Computed values

LaYIn₂Sc₄Te₄ (I4mm, #107) / r2SCAN (remark: doubtful: the cell and its end members may not have kept one structure) / mixing energy relative to YInSc₂Te₂ and LaInSc₂Te₂ in the P4mm structure 3.112 meV atom⁻¹